Task: estimate the LDA result for MgAs₂O₆ in P3̄1m.
Answer: E_f -1.84 eV atom⁻¹

Q: What does PBEsol give for HfZr2S3Se3 in P3m1 (on the lattice of TiZr2S3Se3)?
A: The calculated band gap is 0.33 eV.

Q: What does AM05 give for MnRh2Al3 in P4/mmm?
A: The E_f is -0.80 eV atom⁻¹.

Q: What does GFN1-xTB (tight binding) give for Ge7Si3 in R3m?
A: The average volume per atom is 23.6 Å³ per atom.